Calculated properties

Task: estimate the r²SCAN result for β-MoGe2 [I4/mmm].
Answer: formation energy -0.10 eV/atom

Q: What does r²SCAN give for V5Ge3B [No. 193]?
A: The formation energy is -0.50 eV/atom.

Task: estimate the G₀W₀@r²SCAN, with spin-orbit coupling where it matters, averaged at 300 K, over all directions result for ScAl3N4 [No. 38].
Answer: mean hole mass by G0W0 4.49 mₑ

Task: estimate the HSE06 result for K2NaCl3 [No. 164].
Answer: volume 28.6 Å³/atom

Task: estimate the r²SCAN result for SrPd6P2 [No. 205].
Answer: net magnetic moment 0.00 μB/atom

Task: estimate the r²SCAN+rVV10 result for a (010) slab of beta-lithium orthovanadate.
Answer: surface energy 0.62 J/m2

Q: What does r²SCAN+U+rVV10 give for CaMoO3 [No. 62]?
A: The calculated least direct gap is 1.28 eV and the calculated band gap with spin-orbit coupling is 1.22 eV.

Task: estimate the r²SCAN+rVV10 result for BaBS3 [No. 14].
Answer: bulk modulus 24 GPa

Task: estimate the phonons alone in r²SCAN, at 300 K result for L12 Ni3Ge (spin-orbit: if heavy).
Answer: phonon-limited resistivity at 300 K in r2SCAN, with any correction for spin-orbit coupling 37.27 μΩ cm and mean free path of electrons at 300 K in r2SCAN, with any correction for spin-orbit coupling 10.4 nm

Task: estimate the r²SCAN result for Sr3MoN4 [No. 15].
Answer: static dielectric constant 12.8

Task: estimate the Eliashberg theory (on r²SCAN's linear response, with PBEsol's spin-orbit correction) result for Ba8Pt3Ag [No. 166].
Answer: Sommerfeld coefficient γ in r2SCAN, with any correction for spin-orbit coupling 22.59 mJ/(mol K²), superconducting temperature by anisotropic Eliashberg theory in r2SCAN, with any correction for spin-orbit coupling 0.0 K, electron-phonon coupling λ 0.21, superconducting temperature by isotropic Eliashberg theory 0.0 K, product of λ and the phonons' mean square energy in r2SCAN, with any correction for spin-orbit coupling 11 meV² and logarithmic mean energy of the phonons that couple in r2SCAN, with any correction for spin-orbit coupling 5.9 meV

Task: estimate the r²SCAN+U+rVV10 result for CoAl3O6 [No. 146].
Answer: net magnetic moment 0.00 μB/atom

Q: What does r²SCANh, of the electrons alone, at long wavelengths give for montroydite (HgO) [Pnma]?
A: The birefringence is 0.447 and the refractive index is 2.240.
Experimentally, it has a size of the birefringence of 0.28 (montroydite, at 671 nm, greatest minus least index, Li light) and a refractive index of 2.5 (montroydite, at 589 nm).

Task: estimate the r²SCAN result for Cs3TaO4 [No. 59] (treated as non-magnetic).
Answer: density 5.28 g/cm³ and cohesive energy 5.10 eV/atom

Q: What does r²SCAN+rVV10, from the Fermi surface give for Sr4Se3 [No. 166]?
A: The mean plasma frequency is 1.09 eV.

Q: What does Boltzmann transport with scattering in proportion to the density of states (r²SCAN's bands fitted to HSE06's, with spin-orbit coupling) give for YSc2N3 [No. 164] (temperature: 300, bands: hse06, doping: 19)?
A: The Seebeck coefficient with 10¹⁹ electrons per cm³ at 300 K, with scattering in proportion to the density of states is -208 μV/K and the Seebeck coefficient with 10¹⁹ holes per cm³ at 300 K, with scattering in proportion to the density of states is 170 μV/K.

Q: What does r²SCAN give for Hf2TiCo2Si3 [Cmcm] (remark: the magnetic order is undecided)?
A: The largest atomic moment is 0.71 μB, the magnetisation is 0.00 T, the size of the spin polarisation at Fermi level is 0.00 % and the lead of parallel spins over the best other order is -1 meV per magnetic atom.

Q: What does Boltzmann equation in r²SCAN give for ScAsTe [No. 62]?
A: The share of the lattice thermal conductivity that is tunnelling between modes at 300 K by the Boltzmann equation in r2SCAN is 3.61 %, the ratio of the best direction's lattice thermal conductivity to the worst's at 300 K by the Boltzmann equation in r2SCAN is 1.70, the lattice thermal conductivity in its worst direction at 300 K by the Boltzmann equation in r2SCAN is 3.39 W/(m K), the mean width of the phonons, as a share of their frequency, at 300 K by the Boltzmann equation in r2SCAN is 1.08 % and the mean lattice thermal conductivity in r2SCAN at 300 K is 4.5 W/(m K).

Task: estimate the HSE06 result for GeTe2 (germanium ditelluride) [No. 14].
Answer: calculated band gap 0.51 eV
In experiments on GeTe2 (phase not stated), the optical gap is 0.84 eV (film, annealed at 60 °C, partly crystallised, Tauc plot).

Task: estimate the r²SCAN result for FeGa [No. 221] (treated as non-magnetic).
Answer: density 8.96 g/cm³, cohesive energy 3.52 eV/atom and states at Fermi level 1.587 per eV per atom

Task: estimate the r²SCAN+rVV10 result for a (101) slab of SrMnS2 [No. 62].
Answer: surface energy 0.65 J/m2

Task: estimate the r²SCAN result for Hf3TiO8 [No. 42].
Answer: density 9.04 g/cm³ and cohesive energy 7.52 eV/atom

Task: estimate the r²SCAN result for LiCu6 [R-3].
Answer: bulk modulus 127 GPa

Task: estimate the HSE06 result for GeSb2Se4 [No. 160].
Answer: calculated least direct gap 0.33 eV